DFT results

compound; symmetry; theory; remark; ΔE_mix vs. P-62m Mg4AsCl5 and P-62m Mg4AsBr5 [meV/atom]
Mg4AsBr4Cl; P-6; hybrid DFT (HSE06); doubtful: it includes the strain energy of another functional's geometry; -0.729
Mg4AsBr3Cl2; P-62m; SCAN; -; -6.931